## wolframite-type InTaO4(010)/Ir(001) interface
r²SCAN+rVV10 with HSE06 band edges results
n-SBH: 2.00 eV

## ZnSe(100)/ZnSb(100) interface
r²SCAN+rVV10 with HSE06 band edges results
VBO (film relative to the substrate): -1.33 eV

## NiAl(110) covered by V3Si(110)
r²SCAN+rVV10 results
work of separation per unit area: 3.85 J/m2
shortest interatomic distance across the interface: 2.29 Å
ΔΦ (film relative to the substrate): -1.02 eV

## CaSnF6(01-12) covered by TaAs(101)
r²SCAN+rVV10 results
shortest interatomic distance across the interface: 2.15 Å
interfacial dipole shift: 0.05 eV